Calculated properties

Formula  Case  Method  Remark  EB(Ru 3d5/2) (EF = 0, calibrated to one experimental line) [eV]  ΔBE(Ru 3d5/2) vs. the substrate peak [eV]  Initial-state Ru 3d5/2 chemical shift referenced to the substrate signal [eV]  Ru 3d5/2 XPS shift due to final-state effects, measured from the substrate's own peak [eV]
pristine Ru(0001)  surface Ru atom (bonded to 9 Ru, and to O and C of the adsorbate; level with the adsorbate-free surface's top heavy atom; one of 2 alike) beside reacted tricarbonyl(1,3-cyclohexadiene)ruthenium (split into C8H8O2Ru (on Ru) and CO (on Ru)), coverage 0.99 per nm²  r²SCAN ΔSCF on r²SCAN+rVV10 geometries  its lab check passed, but had no case like this; other products may be lower  279.82  -0.18  -0.12  -0.06